Computed values

## orthorhombic nickel monosilicide (space group #62), interstitial Al (Alᵢ)
r²SCAN results
remark: with one Ni atom pushed out of its site
insertion voltage V_ins (one Al atom added): -0.65 V
effective volume of one added aluminum atom: 20.2 Å³

## Y₄ZnSi₃ (space group #25), interstitial Al (Alᵢ)
r²SCAN results
remark: with one Zn atom pushed out of its site
insertion voltage V_ins (one Al atom added): -0.35 V
effective volume of one added aluminum atom: 16.2 Å³

## Ti₃NbC (space group #12), interstitial Al (Alᵢ)
r²SCAN results
remark: with one Nb atom pushed out of its site
insertion voltage V_ins (one Al atom added): -0.33 V
effective volume of one added aluminum atom: 19.3 Å³

## BaCu₁₀P₄ (space group #12), interstitial Al (Alᵢ)
r²SCAN results
remark: with one Cu atom pushed out of its site
insertion voltage V_ins (one Al atom added): -0.01 V
effective volume of one added aluminum atom: 23.6 Å³

## Zn₄TeSe₃ (space group #160), interstitial Al (Alᵢ)
r²SCAN+rVV10 results
insertion voltage V_ins (one Al atom added): -1.26 V
effective volume of one added aluminum atom: 28.1 Å³
change in total magnetization of the cell upon insertion of one Al atom: 0.89 Bohr magnetons

## MgGa₂GeN₄ (space group #121), interstitial Al (Alᵢ)
r²SCAN results
remark: with one Ge atom pushed out of its site
insertion voltage V_ins (one Al atom added): -1.74 V
effective volume of one added aluminum atom: 22.4 Å³

## Co₃Ni (space group #194), interstitial Al (Alᵢ)
r²SCAN results
remark: with one Co atom pushed out of its site, sensitive to the k-mesh
insertion voltage V_ins (one Al atom added): -1.15 V

## molybdenum dinitride (space group #187), interstitial Al (Alᵢ)
r²SCAN results
remark: may include the filling of a band
insertion voltage V_ins (one Al atom added): -1.25 V

## Gd2W4O15 (space group P21/c), interstitial Al
r²SCAN results
insertion voltage V_ins (one Al atom added): -0.01 V
effective volume of one added aluminum atom: -7.5 Å³
change in total magnetization of the cell upon insertion of one Al atom: 1 Bohr magnetons